First-principles data

NbCsI5Cl (#1) by M05-2X → calculated bandgap energy 3.70 eV